Simulation summary

Ti2NbSn intermetallic (No. 63), (010) facet
functional: r2SCAN
work function: 4.45 eV

Sc8CoCu2 intermetallic (No. 12), (20-1) facet
functional: r2SCAN
work function: 3.37 eV

platinum zinc boride (Pt3ZnB) (No. 166), (01-18) facet
functional: r2SCAN
work function: 5.09 eV

nickel silicide (Ni2Si3) (No. 194), (10-13) facet, non-spin-polarized
functional: r2SCAN
work function: 4.51 eV

hafnium indium nitride (Hf2InN) (No. 194), (10-11) facet
functional: r2SCAN
work function: 3.87 eV

V2BC (Cmcm), (010) surface
functional: PBEsol
work function: 4.47 eV

Ta4NiAl intermetallic (No. 124), (201) facet, non-spin-polarized
functional: r2SCAN
work function: 4.12 eV

BaZnSb2 (I4/mmm), (105) surface
functional: r2SCAN
work function: 3.47 eV

Pd4GeSb (Pnma), (013) surface
functional: r2SCAN
work function: 4.60 eV

Y2AsBr2(0001) (No. 166)
functional: r2SCAN
work function: 3.81 eV

magnesium niobium nitride (MgNb2N3) (No. 193), (11-20) facet
functional: r2SCAN
work function: 3.36 eV

Sr3Cu4Zn4 (Immm), (121) surface
functional: r2SCAN
work function: 3.05 eV